Calculated properties

## In<sub>2</sub>S<sub>2</sub>Se monolayer, α-In<sub>2</sub>Se<sub>3</sub> structure, sulfur-indium-selenium-indium-sulfur from the bottom, in a form with sixfold metals and the middle anion off-centre, on its own relaxed lattice
PBEsol results
remark: not checked against measurements
total energy referenced to the polar state: -104.99 meV per 5-atom cell

## monolayer GaInS<sub>2</sub>Se in the α-In<sub>2</sub>Se<sub>3</sub> structure (bottom to top: S-Ga-Se-In-S), the polar form is the one with its fourfold metal below, in a form that is polar, but stacked as AbBaC, on its own relaxed lattice
r2SCAN results
remark: not checked against measurements
total energy referenced to the polar state: -1.87 meV per 5-atom cell

## an α-In2Se3-type monolayer of In2Se3, at -4% biaxial strain, in a form with sixfold metals and the middle anion off-centre, on the polar form's lattice
PBEsol results
remark: not checked against measurements
total energy referenced to the polar state: -103.37 meV per 5-atom cell

## monolayer AlGaSe<sub>2</sub>Te in the α-In<sub>2</sub>Se<sub>3</sub> structure (bottom to top: Se-Al-Te-Ga-Se), the polar form is the one with its fourfold metal below, in a form with sixfold metals and the middle anion centred (AbCaB), on the polar form's lattice
HSE06 on r²SCAN+rVV10 geometries results
remark: not checked against measurements; the polar form is unstable
total energy referenced to the polar state: 10.67 meV per 5-atom cell

## α-In<sub>2</sub>Se<sub>3</sub>-type monolayer of AlGaSe<sub>3</sub> (Se-Al-Se-Ga-Se from the bottom), the polar form is the one with its fourfold metal below, in a form with sixfold metals and the middle anion centred (AbCaB), on its own relaxed lattice
r²SCAN+rVV10 results
remark: not checked against measurements
total energy referenced to the polar state: 158.85 meV per 5-atom cell

## 1L Ga<sub>2</sub>SSe<sub>2</sub> (α-In<sub>2</sub>Se<sub>3</sub> prototype, bottom→top S-Ga-Se-Ga-Se), the polar form is the one with its fourfold metal below, in a form with the polarity reversed, on its own relaxed lattice
r2SCAN results
remark: not checked against measurements
total energy referenced to the polar state: 30.19 meV per 5-atom cell

## monolayer AlGaSeTe<sub>2</sub> in the α-In<sub>2</sub>Se<sub>3</sub> structure (bottom to top: Te-Al-Se-Ga-Te), the polar form is the one with its fourfold metal below, in a form with one fourfold metal, as in the polar form, but sheared, on the polar form's lattice
r2SCAN results
remark: not checked against measurements; the gap closes away from the polar form, so it's sensitive to the k-mesh; the polar form is unstable
total energy referenced to the polar state: -5.36 meV per 5-atom cell

## 1L In<sub>2</sub>SeTe<sub>2</sub> (α-In<sub>2</sub>Se<sub>3</sub> prototype, bottom→top Se-In-Te-In-Te), the polar form is the one with its fourfold metal below, in a form that is polar, but stacked as AbBaC, on the polar form's lattice
PBEsol results
remark: not checked against measurements; rough, as the gap is nearly or fully closed; the gap closes away from the polar form, so it's sensitive to the k-mesh
total energy referenced to the polar state: 6.14 meV per 5-atom cell

## an α-In2Se3-type monolayer of In2SSe2 (Se-In-S-In-Se from the bottom), in a form with sixfold metals and the middle anion centred (AbCaB), on the polar form's lattice
LDA results
remark: not checked against measurements
total energy referenced to the polar state: 133.60 meV per 5-atom cell

## an α-In2Se3-type monolayer of AlInS3 (S-Al-S-In-S from the bottom), the polar form is the one with its fourfold metal below, in a form with sixfold metals and the middle anion centred (AbCaB), on the polar form's lattice
PBEsol results
remark: not checked against measurements
total energy referenced to the polar state: 168.83 meV per 5-atom cell

## single-layer Ga<sub>2</sub>O<sub>3</sub> with an α-In<sub>2</sub>Se<sub>3</sub>-type structure, in a form that is polar, but stacked as AbBaC, on its own relaxed lattice
r2SCAN results
remark: not checked against measurements
total energy referenced to the polar state: 2.26 meV per 5-atom cell

## α-In<sub>2</sub>Se<sub>3</sub>-type Al<sub>2</sub>S<sub>2</sub>Se monolayer ordered S-Al-S-Al-Se upward, the polar form is the one with its fourfold metal below, in a form with sixfold metals and the middle anion centred (AbCaB), on the polar form's lattice
LDA results
remark: not checked against measurements
total energy referenced to the polar state: 198.71 meV per 5-atom cell